DFT results

With r²SCAN+rVV10, we obtain for Ag2HgGeTe3S [Cm] a static dielectric constant of 16.4.